DFT results

formula; system; theory; remark; quadrupole coupling C_Q of ¹⁷O [MHz]
amorphous InGaZnO4; "O atom (bonded to 3 In; 3.40 Å from the defect) at interstitial H (charge +1; as a hydroxyl; nearest metals Zn at 2.4 Å, In at 2.7 Å, In at 2.9 Å, Zn at 2.9 Å and In at 2.9 Å)"; HSE06 on r2SCAN geometries; "such values missed their lab check; a learned potential made the glass; includes a lasting rearrangement of the glass"; 3.58